Computed values

With HSE06 + transition-state theory with r2SCAN prefactors, we obtain for O-vacancy defect in a-In-Ga-Zn-O of metal composition In:Ga:Zn = 3:1:2 (atomic) (168-atom cell, configuration 4) (remark: a learned potential made the glass; not checked against measurements; corrected for the glass's own relaxation) an activation energy of the defect diffusion coefficient, charge +2, 100–400 °C of 1.76 eV and a log10 D0 (cm²/s), q = +2, 100–400 °C of -0.5.